First-principles data

Q: What does r²SCAN+rVV10 give for Ni5As4 [P21/m]?
A: The volume is 13 Å3/atom.